DFT results

According to an optimally tuned hybrid (PBE-based), Be1 H2 O2 (P212121, orthorhombic) has a calculated optimally tuned hybrid-functional separation between the lowest direct gap and the fundamental gap of 0.00 eV, a tuned short-range exact-exchange admixture of 39.0 % and a ⟨r²⟩ − ⟨r⟩² of the Wannier function used for tuning of 1.46 Å².